First-principles data

## reconstructed bare monoclinic HfO2(001) with O then replaced by 2 Cl at 2.8 per nm², recoil ejection of HfCl from the surface, kick along the outward normal to the group HfCl as a whole, which has 3 Hf-O and 1 Hf-Cl bonds to the surface and whose Hf lies 2.27 Å below the highest atom, 1.06 nm² cell at 0 K
r2SCAN meta-GGA results
average Hf-O bond length to the surface before the kick: 2.00 angstrom
pre-recoil Hf–Cl bond distance between the kicked species and the surface: 2.57 angstrom
Hf–Cl distance inside the group before the recoil kick: 2.34 angstrom
net Bader charge on the group before the kick: 1.87 e
pre-recoil Bader charge QB of the Hf that receives the kick: 2.50 e
average net atomic charge (Bader) per Cl atom bonded to it before the recoil is applied: -0.71 e